At the GGA-PBEsol level, K2LiAgSe2 [P-4m2, no. 115] shows a theoretical energy gap of 1.10 eV.